Calculated properties

AFQMC run on zinc tin nitride (R-3m, No. 166) finished: cohesive energy Ec = 3.495 eV/atom
AFQMC run on Ca2 H1 P1 (P-3m1, No. 164) finished: cohesive energy Ec = 3.071 eV/atom
AFQMC run on AsBi3P2 (Cm) finished: cohesive energy Ec = 2.860 eV/atom
AFQMC run on Al2 Ga2 N1 P3 (C2, No. 5) finished: cohesive energy Ec = 4.202 eV/atom
AFQMC run on Na2TlPO4 (Imm2) finished: cohesive energy Ec = 4.451 eV/atom
AFQMC run on sodium hydride (P63/mmc, No. 194) finished: cohesive energy Ec = 1.975 eV/atom; vs observed: NaH (Fm-3m): cohesive energy 91.8 kcal/mol (298 K)
AFQMC run on cubic boron monoarsenide (F-43m, No. 216) finished: cohesive energy Ec = 4.626 eV/atom
AFQMC run on C1 N2 Si1 (Pmn21, No. 31) finished: cohesive energy Ec = 5.540 eV/atom
AFQMC run on RbClF2 (C2/m) finished: cohesive energy Ec = 2.697 eV/atom
AFQMC run on Al2 Se1 Sn1 (I-42d, No. 122) finished: cohesive energy Ec = 3.622 eV/atom
AFQMC run on Be4 S3 Se1 (I4mm, No. 107) finished: cohesive energy Ec = 4.243 eV/atom
AFQMC run on Bi1 Br1 I1 P1 Te2 (Pm, No. 6) finished: cohesive energy Ec = 2.485 eV/atom
AFQMC run on K1 S2 Sb1 (P-3m1, No. 164) finished: cohesive energy Ec = 3.172 eV/atom
AFQMC run on Ge1 In1 Na1 O4 (I-4, No. 82) finished: cohesive energy Ec = 4.476 eV/atom
AFQMC run on AlAsSiS (P3m1) finished: cohesive energy Ec = 4.174 eV/atom
AFQMC run on F1 Ga1 S1 (P3m1, No. 156) finished: cohesive energy Ec = 3.913 eV/atom
AFQMC run on Cu2 Mg1 Se2 (P-3m1, No. 164) finished: cohesive energy Ec = 3.408 eV/atom
AFQMC run on Al1 Ga1 In1 N3 (Cm, No. 8) finished: cohesive energy Ec = 4.719 eV/atom
AFQMC run on Al2CO (I-42d) finished: cohesive energy Ec = 5.792 eV/atom
AFQMC run on wurtzite aluminium nitride (P63mc, No. 186) finished: cohesive energy Ec = 5.851 eV/atom; vs observed: cohesive energy 5.76 eV per atom (heats of formation)
AFQMC run on Br1 Ca1 Cl1 (P21/m, No. 11) finished: cohesive energy Ec = 4.098 eV/atom
AFQMC run on BSeF (Amm2) finished: cohesive energy Ec = 4.468 eV/atom
AFQMC run on copper aluminium disulphide (R-3m, No. 166) finished: cohesive energy Ec = 4.237 eV/atom
AFQMC run on Ba1 Be1 Ge1 O4 (Cm, No. 8) finished: cohesive energy Ec = 5.603 eV/atom
AFQMC run on Ca1 H1 In1 Si1 (P3m1, No. 156) finished: cohesive energy Ec = 3.115 eV/atom
AFQMC run on mercuric fluorosilicate (R-3, No. 148) finished: cohesive energy Ec = 4.026 eV/atom
AFQMC run on alpha-AgGaO2 (R-3m) finished: cohesive energy Ec = 4.256 eV/atom
AFQMC run on magnesium silicofluoride (Fm-3m, No. 225) finished: cohesive energy Ec = 5.048 eV/atom
AFQMC run on As1 Li1 Sr1 (P-6m2, No. 187) finished: cohesive energy Ec = 3.154 eV/atom
AFQMC run on tin(II) selenide (P21/m, No. 11) finished: cohesive energy Ec = 3.474 eV/atom; vs observed: SnSe (Pnma): cohesive energy 619 kJ/mol (heats of formation)
AFQMC run on NaLi2F3 (Immm) finished: cohesive energy Ec = 4.280 eV/atom
AFQMC run on barium hydride nitride (P-3m1, No. 164) finished: cohesive energy Ec = 3.380 eV/atom